Calculated properties

unsupported 6-cation-layer ZrO2 (-111) slab cleaved from the monoclinic P21/c phase, with 2 H2O taken up on each face, doped with 1 Ti for Zr per 44 Å² cell, dopants in the second cation layer by LDA on r²SCAN+rVV10 geometries (remark: the same calculation in r2SCAN+rVV10 missed its lab check) -> dopant segregation energy from the center of the film (negative when segregation is favored) -0.038 eV per Ti
Mo(PF3)6 adsorbed on Mo(110) precovered with 4.6 H per nm², 1.75 nm² cell by rev-vdW-DF2 (remark: this method missed its lab check on clean surfaces; a ligand is bound by another atom than usual) -> surface binding energy of the adsorbate, Eb (negative if bound) -0.66 eV
clean rhodium (111) surface, ordered monolayer of the thiol C12H23F3S (R-SH → RS* + ½ H2, R = 12,12,12-trifluorododecyl), 2-molecule cell, 4.6 molecules/nm² by optB88-vdW on rev-vdW-DF2 geometries (remark: not checked against measurements) -> ΔE_rxn per molecule (vs uncoated surface + gas, negative if favourable) -3.30 eV
amorphous In-Zn-O with In:Zn = 2:1, O atom (of a hydroxyl; neighbours Zn at 1.96 Å (which has 4 O), In at 2.12 Å (6 O); H at 0.990 Å; 0.99 Å from the defect) at interstitial H (charge -1; as a hydroxyl; nearest metals In at 2.5 Å, Zn at 2.5 Å, In at 2.6 Å, In at 2.7 Å and In at 3.0 Å) by HSE06 on r²SCAN geometries (remark: such values missed their lab check; a learned potential made the glass; it may ionize in a larger cell; metals trap two of the electrons, and in HSE06 such forms are almost never as stable as charge +1; the sign means little, as η is near 1) -> oxygen-17 quadrupolar coupling C_Q -4.10 MHz, quadrupole asymmetry parameter η 0.96
GaN(0001)-(2×2):H with N adatoms, reaction Zn(C2H5)2(g) + H* → ZnC2H5* + C2H6(g) (exchange with a surface group; the molecule's C atom bonds to the surface group's H atom, and the rest of the molecule stays on the surface) at a surface N adatom, 1.05 nm² slab cell by ωB97M-V//r²SCAN+rVV10 (remark: not checked against measurements) -> precursor-state adsorption energy before reaction (negative = bound) -0.74 eV, ΔE_rxn from the separated reactants to the separated products -0.89 eV, energy of the adsorbed products relative to the separated reactants, before desorption -1.24 eV, product desorption energy 0.35 eV
bare GaAs(110) surface, surface Ga atom (bonded to 3 As, and to Cl of the adsorbate; 0.2 Å below the adsorbate-free surface's top heavy atom) beside reacted Cl2 (split into Cl (on As) and Cl (on Ga)), areal coverage of 0.74 per square nanometer by r²SCAN+rVV10 (remark: other products may be lower) -> shortest Ga–As bond 2.42 Å, distance from Ga to its farthest bonded As neighbor 2.56 Å, distance from surface Ga to the bonded Cl atom of the adsorbate 2.18 Å
CH3CH2OH* → CH3CH2O* + H* on Ru(0001) with 1.9 chd per nm², 1.59 nm² cell, chd: 1,3-cyclohexadiene by r²SCAN+rVV10//rev-vdW-DF2 (remark: the same calculation in rev-vdW-DF2 missed its lab check on clean surfaces' barriers) -> activation energy from the adsorbed reactant 0.58 eV, reverse reaction barrier with respect to separately adsorbed products 1.50 eV
near-interfacial V_O defect with one N atom added, a-HfO2 on a-SiO2, z = 1.2 Å into amorphous HfO2, with z = 0 at interface 1 by HSE06 (remark: one site in one model) -> total spin magnetic moment (q = 0) 1 Bohr magnetons, closest-neighbor bond length of the N atom, to Hf, charge state 0 2.138 Å, IAO charge of the N atom, charge state 0 -0.69 e, maximum Hirshfeld spin moment on a single atom (N), charge state 0 0.75 Bohr magnetons
wet chemical oxidation of the Ga-As bond in GaAs (cluster model GaCl2(H2O)-AsH2) by aqueous Br2, 1 M etchant, +3 explicit H2O, multi-step oxidation by r²SCAN-D4/SMD//B3LYP-D4 (remark: this method missed its lab check; includes the metal's uptake of water; the metal may hold too few waters) -> Gibbs energy of the intermediate relative to the separated reactants (with the bond whole and no new group other than water on the metal after the oxidant has split, 25 °C) -160.6 kJ/mol
non-crystalline Ga2O3, O atom (neighbours Ga at 1.87 Å (which has 4 O), Ga at 1.90 Å (5 O), Ga at 1.96 Å (4 O); 2.37 Å from the defect) at interstitial H (charge -1; as H on metal; nearest metals Ga at 1.7 Å, Ga at 1.9 Å, Ga at 2.8 Å, Ga at 3.2 Å and Ga at 3.3 Å) by r²SCAN ΔSCF (remark: not checked against measurements; a learned potential made the glass; usually not the lowest form at this charge; without the cell's charged background, about 0.2 eV higher per unit of positive charge) -> O 1s XPS binding energy shift vs. the mean over O atoms in the defect-free film -0.93 eV
amorphous oxide with a metal composition of In:Ga:Zn = 2:3:1, In atom (with a share of the trapped electrons; neighbours O at 2.12, 2.13, 2.15 and 2.16 Å; nearest metal In at 2.84 Å; 2.08 Å from the defect) at an O vacancy (charge 0; the missing O was bonded to 3 In; nearest metals In at 1.4 Å, In at 2.1 Å, In at 2.2 Å, Ga at 3.1 Å and Zn at 3.3 Å) by r²SCAN ΔSCF (remark: not checked against measurements; a learned potential made the glass) -> In 3d XPS binding energy shift vs. the mean over In atoms in the defect-free film -0.19 eV
amorphous In-Zn-O with In:Zn = 5:1, O atom (neighbours In at 2.11 Å (which has 5 O), In at 2.25 Å (6 O), In at 2.30 Å (5 O), In at 2.34 Å (6 O); 2.25 Å from the defect) at an O vacancy (charge +2; the missing O was bonded to 4 In; nearest metals In at 2.3 Å, In at 2.7 Å, In at 2.7 Å, In at 2.8 Å and In at 3.4 Å), spectrum broadened by 1 eV, photon energies calibrated using the experimental ZnO peak by LAK with a full core hole on r²SCAN geometries (remark: not checked against measurements; a learned potential made the glass) -> O K-edge XANES peak height (absolute cross section, peak 1 of 2) 1.34 Mb, peak absorption cross section at the oxygen K edge (2nd peak out of 2) 0.71 Mb
OH-terminated amorphous HfO2 (6.7 OH nm⁻²), band of the O-H stretch of weakly hydrogen-bonded OH bonded to two Hf (the lower in wavenumber of 2 such; one mode per cell) at the reacting site after the step O-H* + HfCl4 → O-HfCl3* + HCl, lateral cell size 1.2 nm² by rev-vdW-DF2 (remark: one small patch, and a learned potential made the glass; the product may have lower forms) -> mean bond length ⟨r⟩ of the stretching bonds 0.979 Å
hexagonal germanium dioxide, N–P defect pair (N_O–P_Ge), lowest-energy structure taken separately for each charge by HSE06 (remark: the pair may not be bound; the supercell may bias an open shell's anisotropy; not checked against measurements) -> formation energy change ΔE_form at the VBM for defect charge +1 and a -1.5% hydrostatic change in cell volume -34 meV, formation energy change ΔE_form at the VBM for defect charge +1 and a +1.5% hydrostatic change in cell volume 34 meV, change in defect formation energy at -2% biaxial strain in the (001) plane for charge state +1, with the Fermi level at the VBM -46 meV, change in defect formation energy at +2% biaxial strain in the (001) plane for charge state +1, with the Fermi level at the VBM 72 meV, ΔE_form (-1% strain, uniaxial stress ∥ [100], q = +1, EF at VBM, most stable orientation) -26 meV, ΔE_form (+1% strain, uniaxial stress ∥ [100], q = +1, EF at VBM, most stable orientation) 2 meV
bare Co(0001) surface, surface Co atom (bonded to 9 Co, and to Si of the adsorbate; level with the adsorbate-free surface's top heavy atom; one of 2 alike) beside the adsorbed product of the step SiH2Cl* → SiH2* + Cl* (earlier: SiH2Cl2 dissociates at its bond to Cl), areal coverage of 1.19 per square nanometer by PBEsol ΔSCF on r²SCAN+rVV10 geometries (remark: its lab check passed, but had no case like this; its calibration, in a metal, may not carry over; the product may have lower forms; about the mean of a spin-split line) -> BE(Co 2p3/2) relative to the Fermi edge with single-line experimental calibration 778.24 eV
a-HfO2 on a-Al2O3, O atom (bonded to 3 Al at 1.78 to 1.91 Å; 5.5 Å into the amorphous Al2O3 from the interface) in a stack by r²SCAN ΔSCF on HSE06 geometries (remark: atoms' shifts narrowly missed their lab check; one small model of the interface) -> O 1s chemical shift from the average binding energy in the bulk-like region of the amorphous Al2O3 0.08 eV
rearranged form of amorphous InGaZnO4 with OH, recoil ejection of Ga from the surface, kick along the outward normal to the Ga atom, which has 4 Ga-O bonds to the surface and lies 1.74 Å below the highest atom, 1.16 nm² cell at 0 K, one trajectory after a recoil of 16.41 eV by r²SCAN molecular dynamics (remark: a learned potential made the glass) -> force on gallium directed back towards the surface at 70.52 fs 2.40 eV/Å, force on gallium directed back towards the surface at 87.02 fs 2.02 eV/Å, force on gallium directed back towards the surface at 105.02 fs 1.46 eV/Å, force on gallium directed back towards the surface at 124.52 fs 0.84 eV/Å, force on gallium directed back towards the surface at 148.52 fs 0.33 eV/Å
nitrided SiO2 on the polar faces of 4H-SiC, C atom (bonded to 1 O at 1.43 Å and 3 Si at 1.90 to 1.95 Å; 3.0 Å from the defect's centre; 0.8 Å into the 4H-SiC from the interface at the C face (000-1) of 4H-SiC) at interstitial H (charge +1; at the interface at the C face (000-1) of 4H-SiC) in a stack by HSE06 ΔSCF (remark: atoms' shifts narrowly missed their lab check; one small model of the interface) -> shift in the carbon 1s core-electron binding energy from its mean inside the pristine 4H-SiC 2.85 eV
non-crystalline Mo60N15O25, quenched from the liquid, stationary atoms by LDA + Kubo-Greenwood on PBEsol geometries (remark: the same calculation in r2SCAN missed its lab check on glasses; a learned potential made the glass) -> electrical resistivity in the T → 0 limit 229 micro-ohm cm
bare W(110) surface, surface W atom (bonded to 10 W, and to 3 C and N of the adsorbate; level with the adsorbate-free surface's top heavy atom) beside intact adsorbed benzotriazole, areal coverage of 0.88 per square nanometer by r²SCAN+rVV10 -> smallest bond length d(W–W) 2.65 Å, length of the longest tungsten–tungsten bond 3.27 Å, min. W-C bond length (C in adsorbate) 2.20 Å, largest W(surface)–C(adsorbate) bond distance 2.52 Å, distance from surface W to the bonded N atom of the adsorbate 2.28 Å
S in fcc Ag at the Σ = 11 symmetric tilt boundary, GB plane (113), rotation axis [1-10], solute concentration at the boundary of 1 atom/0.70 nm² by r2SCAN (remark: only its sign was checked against measurements) -> Rice-Wang strengthening energy per solute atom (positive = strengthening, negative = embrittling), solute left at its as-cleaved site -1.00 eV, ΔW_sep per unit area, no solute redistribution after cleavage -0.23 J/m²
sublimation 1/2 Er2(OtBu)2(C5H5)4(s) → ErC14H19O(g), molecular crystal, space group P21/c, Z = 2 in the primitive cell by rev-vdW-DF2 (remark: this method missed its lab check on differences between like compounds) -> ZPE correction to the sublimation energy -7.9 kJ/mol
atomic fluorine adsorbed on the scandium-terminated (010) surface of ScSi, lattice axes ordered c < a < b, 1.7 F/nm², energetically most favourable site by rev-vdW-DF2 -> vibrational wavenumber of F in the frozen host (lowest of its three modes) 141 cm-1, vibrational wavenumber of F in the frozen host (intermediate mode of three) 181 cm-1, frequency ν of the stiffest of the three localized F modes with the host held fixed 328 cm-1
bare MgO(100) surface, Al atom (in C2H6Al; bonded to 2 C, and to 2 O and 2 Mg of the surface) of the adsorbed product of the step AlMe3 → AlMe2* + Me*, areal coverage of 0.71 per square nanometer by HSE06 ΔSCF on r²SCAN+rVV10 geometries (remark: not checked against measurements; the product may have lower forms) -> binding-energy shift ΔEB of the Al 2p3/2 level relative to Al with 3 C neighbors in gaseous Me3Al -2.01 eV
Li/Si co-substituted AlN in the layered hexagonal phase, kept flat, with cation-site fractions of 8.33% and 16.7%, respectively, cell and ions relaxed to zero stress, single Al36Si8Li4N48 SQS cell by r2SCAN (remark: not checked against measurements) -> energy difference from the wurtzite phase, E − E_wurtzite 268.1 meV per formula unit
Ti_4 adsorbed on TMS-functionalized α-cristobalite SiO2(101) (2.4 O-TMS and 2.4 OH groups per nm²), most stable flat-lying geometry by r²SCAN+rVV10 (remark: may include a change of the surface itself; a lower flat form between the capping groups may have been missed; the flat form may be barely stable, or a saddle) -> minimum intra-cluster Ti-Ti bond length 2.30 Å, distance to the nearest surface H atom 2.04 Å, Q_Bader of the cluster 0.34 e, μ_spin(cluster), Hirshfeld 2.0 Bohr magnetons, cluster adhesion energy referenced to the unrelaxed gas-phase cluster in its supported shape (positive means bound) 0.84 eV
2D NbOI2 (monolayer, NbOI2 prototype), ε_chain = +4%, other axis fixed, relaxed from a polar start by PBEsol (remark: the same calculation in r2SCAN+rVV10 missed its lab check) -> δM along the M–O chain axis 0.212 Å
corundum (alumina), Cl–Ga defect pair (Cl_O–Ga_Al), charge +1, atom: Cl with 3 Al at 2.13 to 2.25 Å, 1 Ga at 2.30 Å and 7 O at 2.68 to 2.75 Å, part of the defect by PBEsol ΔSCF on r²SCAN geometries (remark: such values missed their lab check, which had only other elements) -> Cl 2p core-level binding energy shift relative to substitutional Cl on the O site in charge state +1 -0.11 eV
second transition state in the aqueous oxidation of the Si-H bond of Si(SiH3)2F-H (a cluster model of silicon) by ClO⁻, 3 further explicit waters, etchant at 1 mol/L, multistep oxidation; at this point: H-O forms, Si-H breaks and O-Cl breaks by ωB97M-V/SMD//B3LYP-D4 -> bond order (Wiberg) of the Si–H linkage to the departing fragment 0.56, q_IAO(central Si) 0.88 e, IAO charge on the leaving H -0.17 e
β-Si3N4 (0001) with surface densities of 6.0 F and 6.0 NH per square nanometre, one impact of a neutral 50 eV Ar atom, incident at 90° to the surface plane, undeflected path 0.15 Å from H and 0.52 Å from N, respectively 0.7 Å above and 0.2 Å below the highest host atom, depth positive below that atom, target temperature 0 K by r²SCAN molecular dynamics (remark: one trajectory, not a mean) -> depth z of the projectile 0.8 fs into the simulation -3.64 Å, depth z of the projectile 5 fs into the simulation -2.99 Å, depth z of the projectile 9.2 fs into the simulation -2.34 Å, depth z of the projectile 13.5 fs into the simulation -1.70 Å, depth z of the projectile 16.7 fs into the simulation -1.27 Å, depth z of the projectile 18.3 fs into the simulation -1.09 Å
gas-phase ion-pair formation e⁻ + Co(CO)(NO)(PMe3) → Co(CO)(PMe3)⁺ + NO⁻ + e⁻ by PBE0-D3(BJ)//ωB97X-D3(BJ) (remark: not checked against measurements) -> 0 K thermochemical limit for the reaction 7.27 eV
sphalerite-type Al0.67Sc0.33N with Ca and Ti occupying 8.33% and 8.33% of the cation sublattice, respectively, cell and ions relaxed to zero stress, single Al24Sc16Ti4Ca4N48 SQS cell by r²SCAN+rVV10 (remark: not checked against measurements) -> unit-cell parameter a 4.618 Å